compound; symmetry; case; method; result
Ca7AuSn16O32; Cm; -; r²SCAN; mean atomic volume 15 Å³/atom
PbSn4Te5; I4/mmm; (114) surface; r2SCAN+rVV10; surface energy γ 0.4 J/m2